We ran r2SCAN+rVV10 on the reaction O-H* + Ru(EtCp)(dmpd) → O-Ru(dmpd)* + EtCpH (Ru(EtCp)(dmpd) = (2,4-dimethylpentadienyl)(ethylcyclopentadienyl)ruthenium) on Cu2O(100) surface bearing 5.6 bridging OH groups per nm², representing the native oxide of copper (1.43 nm² surface unit cell) and found that its net Bader charge of the reacting O atom at the TS is -1.12 e, its net Bader charge of the reacting H atom at the TS is 0.41 e and its net Bader charge of the reacting Ru atom at the TS is 0.88 e. When the reaction Ru(tmm)(CO)3 → Ru(tmm)(CO)2* + CO (Ru(tmm)(CO)3 = tricarbonyl(trimethylenemethane)ruthenium) at a full inhibitor layer of 3-hexyne (bound by hexyne + H* → C6H11*; 2.5 per nm²), less one molecule per cell, on a-HfO2 with an OH site density of 6.7 sites/nm² (1.19 nm² surface unit cell) is calculated with r2SCAN+rVV10 (remark: one patch of a glass that a learned potential made), the net Bader charge of the reacting O atom at the TS is -1.29 e, the net Bader charge of the reacting Ru atom at the TS is 0.84 e and the net Bader charge of the reacting C atom at the TS is 1.17 e. When the reaction [C2H5O]* + Ru(tmm)(CO)3 → [C2H5O]Ru(tmm)(CO)2* + CO (Ru(tmm)(CO)3 = tricarbonyl(trimethylenemethane)ruthenium) at a full inhibitor layer of ethanol (bound by EtOH → C2H5O* + ½ H2; 4.2 per nm²), less one molecule per cell, on clean platinum (111) surface (1.67 nm² surface unit cell) is calculated with r2SCAN+rVV10, the net Bader charge of the reacting O atom at the TS is -1.17 e, the net Bader charge of the reacting Ru atom at the TS is 0.94 e and the net Bader charge of the reacting C atom at the TS is 1.17 e. When the reaction O-H* + Ru(dmbd)(CO)3 → O-Ru(CO)3(dmbd·H)* (Ru(dmbd)(CO)3 = tricarbonyl(2,3-dimethylbutadiene)ruthenium) at a full inhibitor layer of bis(dimethylamino)dimethylsilane (bound by SiMe2(NMe2)2 + H* → SiC4H12N* + C2H7N; 0.7 per nm²) on methylated amorphous SiO2 (a model of SiOCH), with 2.8 Si-CH3 and 1.4 OH per nm² (1.45 nm² cell) is calculated with r2SCAN+rVV10 (remark: one patch of a glass that a learned potential made; the slab may have a lower form), the net Bader charge of the reacting O atom at the TS is -1.46 e, the net Bader charge of the reacting H atom at the TS is 0.47 e, the net Bader charge of the reacting Ru atom at the TS is 1.05 e and the net Bader charge of the reacting C atom at the TS is -0.37 e. We ran r2SCAN+rVV10 on the reaction O-[C3H9Si]* + WCl5 → O-WCl4* + [C3H9Si]Cl at a full inhibitor layer of (dimethylamino)trimethylsilane (bound by SiMe3(NMe2) + H* → SiC3H9* + C2H7N; 2.7 per nm²) on a-Al2O3 with an OH site density of 7.2 sites/nm² (1.11 nm² surface unit cell) (remark: one patch of a glass that a learned potential made; the slab has a lower form) and found that its net Bader charge of the reacting O atom at the TS is -1.31 e, its net Bader charge of the reacting Si atom at the TS is 2.85 e, its net Bader charge of the reacting W atom at the TS is 2.41 e and its net Bader charge of the reacting Cl atom at the TS is -0.60 e. We ran r2SCAN+rVV10 on the reaction Ru(dmbd)(CO)2* + H2 → Ru(dmbd)(CO)2(H2) (which leaves the surface) on β-Si3N4(0001) with 6.0 OH and 6.0 NH per nm², carrying the product of Ru(dmbd)(CO)3 → Ru(dmbd)(CO)2* + CO (1.50 nm² cell) (remark: the saddle may be that of another motion; the slab has a lower form) and found that its net Bader charge of the reacting O atom at the TS is -1.48 e and its net Bader charge of the reacting Ru atom at the TS is 0.80 e. When the reaction O-[C5H13O2Si]* + HfCl4 → O-HfCl3* + [C5H13O2Si]Cl at a full inhibitor layer of trimethoxy(propyl)silane (bound by Si(nPr)(OMe)3 + H* → SiC5H13O2* + CH4O; 1.6 per nm²) on a-Ta2O5 with an OH site density of 4.7 sites/nm² (1.27 nm² surface unit cell) is calculated with r2SCAN+rVV10 (remark: one patch of a glass that a learned potential made; the slab has a lower form), the net Bader charge of the reacting O atom at the TS is -1.40 e, the net Bader charge of the reacting Si atom at the TS is 3.15 e, the net Bader charge of the reacting Hf atom at the TS is 2.54 e and the net Bader charge of the reacting Cl atom at the TS is -0.76 e. When the reaction RuO4 → RuO3* + O* at a full inhibitor layer of butylphosphonic acid (bound by BuPO3H2 → PC4H10O3* + ½ H2; 5.7 per nm²), less one molecule per cell, on bare Ru(0001) (1.57 nm² cell) is calculated with r2SCAN+rVV10 (remark: other bonds change too; the reference layer relaxed to a lower form), the net Bader charge of the reacting O atom at the TS is -0.90 e. We ran r2SCAN+rVV10 on the reaction [CH3O]* + Ru(dmbd)(CO)3 → [CH3O]Ru(dmbd)(CO)2* + CO (Ru(dmbd)(CO)3 = tricarbonyl(2,3-dimethylbutadiene)ruthenium) at a full inhibitor layer of trimethoxy(propyl)silane (bound by Si(nPr)(OMe)3 → SiC5H13O2* + CH3O*; 1.7 per nm²) on pristine TiN(100) (1.78 nm² surface unit cell) and found that its net Bader charge of the reacting O atom at the TS is -1.18 e, its net Bader charge of the reacting Ru atom at the TS is 1.01 e and its net Bader charge of the reacting C atom at the TS is 1.04 e. When the reaction [CH3O3S]* + Mo(CO)6 → [CH3O3S]Mo(CO)5* + CO at a full inhibitor layer of methanesulfonic acid (bound by MeSO3H → CH3SO3* + ½ H2; 6.1 per nm²), less one molecule per cell, on clean tungsten (110) surface (1.48 nm² surface unit cell) is calculated with r2SCAN+rVV10, the net Bader charge of the reacting O atom at the TS is -1.41 e, the net Bader charge of the reacting Mo atom at the TS is 1.45 e and the net Bader charge of the reacting C atom at the TS is 1.16 e. When the reaction O-H* + MoCl5 → O-MoCl4* + HCl at a full inhibitor layer of 3-hexyne (bound by hexyne + H* → C6H11*; 2.7 per nm²), less one molecule per cell, on a-TiO2 with an OH site density of 4.1 sites/nm² (1.46 nm² surface unit cell) is calculated with r2SCAN+rVV10 (remark: an unconfirmed saddle; its electronic state is in doubt; one patch of a glass that a learned potential made), the net Bader charge of the reacting O atom at the TS is -1.09 e, the net Bader charge of the reacting H atom at the TS is 0.52 e, the net Bader charge of the reacting Mo atom at the TS is 2.17 e and the net Bader charge of the reacting Cl atom at the TS is -0.52 e. When the reaction MoO2Cl2 → MoO2Cl* + Cl* at a full inhibitor layer of aniline (bound by aniline + OH* → C6H6N* + H2O; 4.3 per nm²) on a-InGaZnO4 with an OH site density of 6.9 sites/nm² (1.16 nm² surface unit cell) is calculated with r2SCAN+rVV10 (remark: an unconfirmed saddle; one patch of a glass that a learned potential made; the slab has a lower form), the net Bader charge of the reacting O atom at the TS is -1.25 e, the net Bader charge of the reacting Zn atom at the TS is 1.28 e, the net Bader charge of the reacting Mo atom at the TS is 2.58 e and the net Bader charge of the reacting Cl atom at the TS is -0.64 e. We ran r2SCAN+rVV10 on the reaction [C4H9O3P]H* + HfCl4 → [C4H9O3P]HfCl3* + HCl at a full inhibitor layer of butylphosphonic acid (bound by BuPO3H2 → PC4H10O3* + ½ H2; 5.9 per nm²), less one molecule per cell, on clean molybdenum (110) surface (1.54 nm² surface unit cell) (remark: the reference layer relaxed to a lower form) and found that its net Bader charge of the reacting O atom at the TS is -1.46 e, its net Bader charge of the reacting H atom at the TS is 0.47 e, its net Bader charge of the reacting Hf atom at the TS is 2.45 e and its net Bader charge of the reacting Cl atom at the TS is -0.45 e. We ran r2SCAN+rVV10 on the reaction O-H* + MoCl5 → O-MoCl4* + HCl at a full inhibitor layer of bis(dimethylamino)dimethylsilane (bound by SiMe2(NMe2)2 + H* → SiC4H12N* + C2H7N; 2.3 per nm²), less one molecule per cell, on hydroxylated monoclinic ZrO2(-111), with 4.5 bridging OH per nm² (1.33 nm² cell) and found that its net Bader charge of the reacting O atom at the TS is -1.00 e, its net Bader charge of the reacting H atom at the TS is 0.51 e, its net Bader charge of the reacting Mo atom at the TS is 2.23 e and its net Bader charge of the reacting Cl atom at the TS is -0.52 e. When the reaction O-H* + HfCl4 → O-HfCl3* + HCl (first ligand exchange) on AlN(10-10) surface terminated by one OH per top-layer Al and one H per top-layer N (surface cell area 0.93 nm²) is calculated with r2SCAN+rVV10, the net Bader charge of the reacting O atom at the saddle point is -1.46 e, the net Bader charge of the reacting H atom at the saddle point is 0.56 e, the net Bader charge of the reacting Hf atom at the saddle point is 2.54 e and the net Bader charge of the reacting Cl atom at the saddle point is -0.70 e.